adsorbed Si2Cl6 on bare Al(111), coverage 0.91 per nm², intact by r²SCAN+rVV10 (remark: partly dissociated, with a bond stretched by over 18%; at best metastable, as a reacted form is lower in r2SCAN+rVV10) → min. d(Si–Al), adsorbate Si to surface Al 2.49 Å, min. d(Cl–Al), adsorbate Cl to surface Al 2.32 Å, largest Si-Cl bond length change, adsorbed minus free molecule 0.512 Å, largest Si-Si bond length change, adsorbed minus free molecule 0.066 Å
a-InGaO (In:Ga = 1:2), O atom (bonded to 3 In and 1 Ga at 1.93 to 2.29 Å), defect-free, quenched sample 3 by HSE06 on r²SCAN geometries (remark: such values missed their lab check; a learned potential made the glass) → C_Q (e²qQ/h) of ¹⁷O 2.36 MHz
BN (space group F-43m), Si on B's site, net spin 1 μB at charge 0 and 0 μB at charge -1 by HISS + one-dimensional multiphonon theory with HSE06 coupling (remark: one charge is never the lowest (negative U); from an extrapolated curve; such values missed their lab check badly, and real capture can be far faster) → direct nonradiative multiphonon electron capture cross section at T = 300 K, initial charge state 0 2.8e-20 cm²
MgZnO2 (Pmc21) with In on 12.5% of the Zn sites (2.6×10²¹ cm⁻³), ordered alloy, periodic array of neutral dopants, at the undoped r2SCAN lattice, no spin-orbit coupling by HSE06 on r²SCAN geometries (remark: not checked against measurements) → Fermi level relative to the conduction band minimum of the undoped host at the same electron concentration with a jellium background 1.692 eV
β-ZrF4(100) with one added ZrF4 unit, ligand transfer F* + AlCl(CH3)2 → Cl* + AlF(CH3)2, which hands Cl to the added Zr atom (originally bonded to 6 F; already with 2 Cl in place of as many F), 1.54 nm² cell by HSE06-D3(BJ)//r²SCAN+rVV10 (remark: not checked against measurements) → energy of adsorption before the reaction step (negative if bound) -1.67 eV, reaction energy at infinite separation of both reactants and products 0.13 eV, reaction energy to the adsorbed products, referenced to the separated reactants, excluding desorption -0.98 eV, desorption energy (E_des) of the gas-phase product 1.10 eV, energy of reaction from isolated reactants to desorbed products, with the surface in its most stable structure found -0.01 eV
the reaction CH3CH2OH* → CH2CH2OH* + H* on Mo(110) precovered with 5.3 I per nm², 1.12 nm² cell by harmonic transition-state theory on rev-vdW-DF2 (remark: this method missed its lab check on clean surfaces' barriers; the layer rearranges into a higher form than its reference, and a lower one may exist; the barrier may be too high, as the path starts above the reactants' lowest state) → log₁₀ of the forward rate constant kf (s⁻¹) at 200 °C 0.5, log₁₀ of the forward rate constant kf (s⁻¹) at 300 °C 2.4, log₁₀ of the forward rate constant kf (s⁻¹) at 400 °C 3.7
hydroxylated α-Al2O3(0001) (15.3 bridging OH/nm²), C atom (bonded to 3 H and O; one of 3 alike) of intact adsorbed Al(OMe)3, coverage 0.73 per nm² by r²SCAN+rVV10 → shortest C–H bond 1.09 Å, largest bonded C–H distance 1.10 Å, bond length d(C-O) 1.41 Å, height along the surface normal, measured from the adsorbate-free slab's topmost heavy atom 3.5 Å
4H-silicon carbide, S_C–Ti_Si pair, 4H polytype, charge 0, spin 1, on the quasi-cubic site of C and the quasi-cubic site of Si, about C3v symmetry, nucleus: Si with 4 C at 1.83 to 1.94 Å, 2.71 Å from the atom with the most spin, mean of 3 alike by DD-PBE0 on HSE06 geometries → atomic spin population (Voronoi partitioning) 0.033 electrons
amorphous indium gallium zinc oxide with an atomic ratio of In:Ga:Zn = 5:1:3, O atom (bonded to 2 In and 2 Zn; to 3 In and 1 Zn without the defect; 3.35 Å from the defect) at an O vacancy with one H 3.7 Å away (charge +1; as H on metal; the missing O was bonded to 3 In and 1 Zn; the metals nearest to the vacant site are Zn at 1.6 Å, In at 2.1 Å, In at 2.6 Å, Zn at 3.0 Å and In at 3.0 Å) by r2SCAN meta-GGA (remark: not checked against measurements; a learned potential made the glass; without the cell's charged background, about 0.2 eV higher per unit of positive charge; with the core hole its sign may differ) → ΔEB(O 1s, initial state) with respect to the pristine-film O average -0.55 eV, initial-state chemical shift of the O 1s XPS binding energy from the same atom's defect-free value -0.29 eV
aqueous Nb-O scission with HF2⁻ as the etching species (NbO(OH)2-ONbO(OH)2 cluster for Nb2O5), 3 further explicit waters, etchant at 1 mol/L, an alternative to the lowest path found, a path on which the metal first binds the new group by ωB97M-V/C-PCM//B3LYP-D4 (remark: this method missed its lab check; rough, as a constrained structure stands in for a saddle; the metal has fewer neighbors than in many solids, so may react far more easily than its film; the metal may hold too few waters; ωB97M-V's barriers on metals are below measured ones; forms with a further bridge, which can be much lower, were left out) → Gibbs free energy barrier at 25 °C (largest rise from the reactants or any preceding minimum) 66.4 kJ mol⁻¹
single F atom inserted into amorphous TaC, mean over cells by r2SCAN meta-GGA (remark: not checked against measurements; an unconverged hop may be higher; leaves out a cell with no converged saddle; a learned potential made the glass) → ZPVE correction to the permeation activation energy, F2 gas reference 0.03 eV
a Si vacancy with added H near the interface of Si3N4 on Si(001), 3.8 Å into the Si from interface 1 by r2SCAN meta-GGA (remark: one site in one model; includes a wider rearrangement of the stack; the passivant doesn't stay bonded at the defect; its rebonding leaves an atom further out short of a bond; not checked against measurements) → energy released on binding a free H atom, with the defect in charge state +2 both before and after 2.77 eV